Task: estimate the PBEsol (partly with r²SCAN force constants) + T-matrix and Boltzmann transport result for Ca on Si's site in 4H-SiC [P63mc] (4H polytype, quasi-cubic (k) Si site, charge +1, 3 unpaired electrons, no free-carrier scattering, averaged over directions) (remark: the same calculation in r2SCAN missed its lab check on dopants that give free carriers; the defect's scattering is probably a little low; leaves out scattering by the defect's spin or reorientation; from a small supercell, whose images affect the defect strongly).
Answer: 300 K lattice thermal conductivity at a defect density of 1E17 cm-3 419 W/(m K), lattice thermal conductivity at 300 K for a defect concentration of 1 × 10¹⁸ cm⁻³ 386 W/(m K), lattice thermal conductivity κl (300 K, 1e19 defects/cm³) 293 W/(m K) and κL at 300 K with 1 × 10²⁰ defects/cm³ 148 W/(m K)